First-principles data

r2SCAN run on rhombohedral Hf16C5N3 in R-3m finished: volume = 16.0 Å³/atom
r2SCAN run on orthorhombic TaNb2W2 in Cmcm finished: bulk modulus = 230 GPa